DFT results

Within PBEsol, Si: the Si(001) surface with 2 P and 4 H added, structure d15628 is found to have an energy from the start of 0.44 eV.